When a platinum atom occupying a gallium lattice site in zinc-blende gallium phosphide (charge -2, spin 1/2, about Cs symmetry, nucleus: P with 3 Ga at 2.31 to 2.33 Å and 1 Pt at 2.32 Å, 2.32 Å from the atom with the most spin, mean of 2 alike) is calculated with HSE06 (remark: the isotropic part lacks core polarization), the isotropic ³¹P hyperfine coupling a is 31.4 MHz and the axial ³¹P hyperfine coupling b (A∥ = a + 2b) is 12.0 MHz.